Calculated properties

CoNi2Ge4 [C2/m]; optPBE-vdW (remark: doubtful: it includes the strain energy of another functional's geometry); formation energy per atom -0.13 eV/atom
Be2ZnCd5S8 [C2]; r2SCAN; formation energy per atom -0.90 eV/atom
Ca2CoOsO6 [I4/m]; HSE06 (remark: doubtful); computed band gap 0.00 eV
Cr2PdTe6 [P-31m], -0.5% uniaxial strain along [11-20]; PBEsol+DMFT; max. long-lived d moment (PM state) 3.124 μB; largest equal-time local magnetic moment of any d shell 3.384 μB
Ca2LaPO6 [P21/c]; PBEsol; hole effective mass (harmonic mean over directions) 2.117 m₀
Fe12GaGe3 [Imm2], ferromagnetic configuration; r2SCAN (remark: doubtful: it includes the strain energy of another functional's geometry); formation energy per atom -0.02 eV/atom
MoNi4Cu [I422]; HSE06 (remark: doubtful: it includes the strain energy of another functional's geometry); formation energy per atom 0.55 eV/atom
CuCdGe2As4 [I-4]; HSE06 (remark: doubtful: the average over energy may be far from the value at the Fermi level itself, and can even change the other way); density of states N(E) averaged over approximately EF ± 0.2 eV 0.406 states/eV per atom
TaNbI6Br2 [C2], -1.5% [010] uniaxial strain; rVV10 (remark: doubtful: the gap is so narrow that the bands may be crossed or inverted); computed band gap 0.13 eV
HfZr2S2Te4 [Cm], -2.4% (001) biaxial strain; r²SCAN+D3(BJ); density of states N(E) averaged over approximately EF ± 0.2 eV 0.215 states/eV per atom; strain energy 11.02 meV/atom; half-trace of the in-plane stress tensor (compression negative) -2.542 GPa
Fe2Mn7 [P-62m]; r2SCAN; density of states N(E) averaged over approximately EF ± 0.2 eV 1.260 states/eV per atom
Ti2NbPt3 [Amm2]; r2SCAN (remark: doubtful: it includes the strain energy of another functional's geometry); formation energy per atom -0.55 eV/atom